Simulation summary

Crystal	System	Functional	Remark	Result
AlMe2(OiPr) adsorbed on bare monoclinic HfO2(001)	coverage 0.95 per nm², intact	r2SCAN+rVV10	the surface is metastable, as it has a lower form; at best metastable, as a reacted form is lower in r2SCAN+rVV10; a bond of the surface opens	energy cost of deforming the surface to its adsorbed geometry 0.92 eV; adsorbate deformation energy 1.42 eV; interaction energy (E_int) of the distorted fragments, adsorbate and surface -6.53 eV; nonlocal dispersion component of E_ads -0.61 eV
Cl2 on the clean wurtzite ZnO(10-10) surface	non-dissociative adsorption, θ = 0.75 nm⁻²	r2SCAN+rVV10	at best metastable, as a reacted form is lower in r2SCAN+rVV10	energy cost of deforming the surface to its adsorbed geometry 0.18 eV; adsorbate deformation energy 0.13 eV; interaction energy (E_int) of the distorted fragments, adsorbate and surface -1.17 eV; nonlocal dispersion component of E_ads -0.19 eV; zero-point energy change upon adsorption (ΔZPE) 0.02 eV; highest harmonic wavenumber of the adsorbate 385 cm⁻¹
O2 on β-Si3N4(0001) (6.0 Si-H/nm², 6.0 NH/nm²)	non-dissociative adsorption, θ = 0.67 nm⁻²	r2SCAN+rVV10	at best metastable, as a reacted form is lower in r2SCAN+rVV10; a bond of the surface opens	energy cost of deforming the surface to its adsorbed geometry 2.43 eV; adsorbate deformation energy 2.22 eV; interaction energy (E_int) of the distorted fragments, adsorbate and surface -6.49 eV; nonlocal dispersion component of E_ads -0.16 eV; zero-point energy change upon adsorption (ΔZPE) 0.07 eV; highest harmonic wavenumber of the adsorbate 967 cm⁻¹
N2H4 on anatase TiO2(101) after fluorination to 5.2 terminal and 5.2 bridging F per nm²	non-dissociative adsorption, θ = 0.86 nm⁻²	r2SCAN+rVV10	-	energy cost of deforming the surface to its adsorbed geometry 0.95 eV; adsorbate deformation energy 0.17 eV; interaction energy (E_int) of the distorted fragments, adsorbate and surface -2.15 eV; nonlocal dispersion component of E_ads -0.22 eV; zero-point energy change upon adsorption (ΔZPE) 0.12 eV; highest harmonic wavenumber of the adsorbate 3548 cm⁻¹